Calculated properties

- Co2Si3Te3 in R-3: r²SCAN+rVV10 modulus of elasticity in shear 80 GPa, Young's modulus 190 GPa